Computed values

1. triclinic MgAl₂Si₃O₁₀ in P-1: r2SCAN enthalpy of formation -3.1 eV atom⁻¹
2. tetragonal BaLa₂MnS₅ in I4/mcm: r2SCAN enthalpy of formation -2.2 eV atom⁻¹